Simulation summary

| compound | symmetry | case | functional | remark | result |
|---|---|---|---|---|---|
| ordered Mg0.5Zn0.5Ag | Fm-3m, cubic | Au at the Mg position, 1 in 8 | DFT-LDA | - | density of electronic states g(E) within roughly 0.4 eV on either side of the Fermi level 0.278 states/eV per atom |
| Pt5Pd | P4/mmm, tetragonal | - | LDA (VWN) | - | density of electronic states g(E) within roughly 0.4 eV on either side of the Fermi level 1.609 states/eV per atom |
| Hf2ZrTaSe8 | Pm | - | vdW-DF2 | - | density of electronic states g(E) within roughly 0.4 eV on either side of the Fermi level 0.316 states/eV per atom |
| Ta5Se8 | C2/m, monoclinic | S at the Se position (site 1 of 3), 1 in 16 | HSE12s | - | density of electronic states g(E) within roughly 0.4 eV on either side of the Fermi level 0.376 states/eV per atom |
| Ca2Pd4Ge3Si | C222 | Hf substituting for Ca, 1 in 6 | HSE | - | density of electronic states g(E) within roughly 0.4 eV on either side of the Fermi level 0.355 states/eV per atom |
| Ti2GaC MAX phase | P63/mmc | Tl substituting for Ga, 1 in 8 | DFT-LDA | - | density of electronic states g(E) within roughly 0.4 eV on either side of the Fermi level 0.393 states/eV per atom |
| Ag7Cu2 | C2/m, monoclinic | neutral interstitial B atom, 36-atom cell | r²SCAN+D3(BJ)-ATM | - | density of electronic states g(E) within roughly 0.4 eV on either side of the Fermi level 0.255 states/eV per atom |
| TiAl2 | Cmmm | Ag substituting for Ti, 5.56% Ag | GGA-PBEsol | - | density of electronic states g(E) within roughly 0.4 eV on either side of the Fermi level 0.488 states/eV per atom |
| Ti2Ta5Nb | I4/mmm | neutral Ta-on-Nb antisite, 32-atom cell | r²SCAN+SOC | - | density of electronic states g(E) within roughly 0.4 eV on either side of the Fermi level 1.435 states/eV per atom |
| Ti3Ta2Nb2Ru7 | Pm, monoclinic | neutral Ru vacancy (site 2 of 7), 28-atom cell | BEEF-vdW | - | density of electronic states g(E) within roughly 0.4 eV on either side of the Fermi level 0.650 states/eV per atom |
| BaPtN | P42/mmc | Au substituting for Pt, 1 in 8 | r²SCAN | - | density of electronic states g(E) within roughly 0.4 eV on either side of the Fermi level 0.332 states/eV per atom |
| Hf2PbC | P63/mmc | Si substituting for C, 1 in 8 | GGA-PBEsol | - | density of electronic states g(E) within roughly 0.4 eV on either side of the Fermi level 0.390 states/eV per atom |
| Sr3Cu2Fe2As4 | P-3m1, trigonal | Eu at the Sr position (next to 6 As and 6 Cu), 1 in 9 | HSE | - | density of electronic states g(E) within roughly 0.4 eV on either side of the Fermi level 0.130 states/eV per atom; spin polarization around the Fermi energy -47.11 %; net spin magnetization integrated over the cell 30.67 Bohr magnetons; max. atomic spin moment ms 6.974 Bohr magnetons |
| Hf3GaN | Cmcm, orthorhombic | neutral native Hf interstitial, 30-atom cell | r²SCAN+SOC | - | density of electronic states g(E) within roughly 0.4 eV on either side of the Fermi level 0.456 states/eV per atom |
| HfPt3Se5Te3 | P3m1, trigonal | As at the Se position (site 4 of 5), 1 in 15 | rVV10 | - | density of electronic states g(E) within roughly 0.4 eV on either side of the Fermi level 0.334 states/eV per atom |
| SnZnGe2O6 | R3, rhombohedral | neutral Zn vacancy, 40-atom cell | HSE | - | density of electronic states g(E) within roughly 0.4 eV on either side of the Fermi level 0.037 states/eV per atom |
| Sn7Ge2Si5 | Imm2, orthorhombic | As at the Sn position (site 6 of 7), 1 in 14 | r²SCAN | - | density of electronic states g(E) within roughly 0.4 eV on either side of the Fermi level 0.192 states/eV per atom |
| PdAgCu4Sn2 | Pm, monoclinic | neutral Pd antisite on the Ag site, 32-atom cell | GGA-PBEsol | - | density of electronic states g(E) within roughly 0.4 eV on either side of the Fermi level 0.322 states/eV per atom |
| Y3Zn4Al7 | C2/m, monoclinic | Hg at the Zn position (9-fold site), 1 in 12 | r²SCAN+SOC | - | density of electronic states g(E) within roughly 0.4 eV on either side of the Fermi level 0.340 states/eV per atom |
| SrHgSn | Cmc21, orthorhombic | - | r²SCAN | - | density of electronic states g(E) within roughly 0.4 eV on either side of the Fermi level 0.169 states/eV per atom |
| Al4N2PAs | P3m1, trigonal | Se at the As position, 1 in 4 | HSE | - | density of electronic states g(E) within roughly 0.4 eV on either side of the Fermi level 0.113 states/eV per atom |
| SrPdSi | P213, cubic | Ag at the Pd position, 1 in 16 | HSE | - | density of electronic states g(E) within roughly 0.4 eV on either side of the Fermi level 0.242 states/eV per atom |
| Si5C | P2/m, monoclinic | neutral C vacancy, 48-atom cell | GGA-PBEsol | - | density of electronic states g(E) within roughly 0.4 eV on either side of the Fermi level 0.187 states/eV per atom |
| Hf4NiSi | P4/mcc | - | r²SCAN-L | - | density of electronic states g(E) within roughly 0.4 eV on either side of the Fermi level 0.942 states/eV per atom |
| CoPd2NiGe8 | C2, monoclinic | - | r²SCAN | - | density of electronic states g(E) within roughly 0.4 eV on either side of the Fermi level 0.344 states/eV per atom; energy relative to the composition-weighted average of Co3NiGe8 and Pd3NiGe8 in their C2 forms 20.00 meV per atom |
| La2Pd4Zn3In | P-4m2 | - | r²SCAN | - | density of electronic states g(E) within roughly 0.4 eV on either side of the Fermi level 0.581 states/eV per atom |
| Pt3NiAl5 | P3m1, trigonal | neutral native Ni interstitial, 36-atom cell | r²SCAN | - | density of electronic states g(E) within roughly 0.4 eV on either side of the Fermi level 0.512 states/eV per atom |
| A15 Ta3Au | - | - | r²SCAN+SOC | - | density of electronic states g(E) within roughly 0.4 eV on either side of the Fermi level 1.031 states/eV per atom |
| La3HfSb5 | P63/mcm | Ca substituting for La, 1 in 12 | r²SCAN | doubtful: the average over energy may be far from the value at the Fermi level itself, and can even change the other way | density of electronic states g(E) within roughly 0.4 eV on either side of the Fermi level 0.318 states/eV per atom |
| BaLaSiGe | Cmc21 | - | HSE | - | density of electronic states g(E) within roughly 0.4 eV on either side of the Fermi level 0.553 states/eV per atom; energy relative to the composition-weighted average of BaLaSi2 and BaLaGe2 in their Cmcm forms 7.473 meV per atom |
| VW2 | I4/mmm | Sn substituting for V, 1 in 9 | DFT-LDA | - | density of electronic states g(E) within roughly 0.4 eV on either side of the Fermi level 0.593 states/eV per atom |
| Nb3Co | Pm-3n | neutral Co-on-Nb antisite, 32-atom cell | GGA-PBEsol | - | density of electronic states g(E) within roughly 0.4 eV on either side of the Fermi level 1.093 states/eV per atom |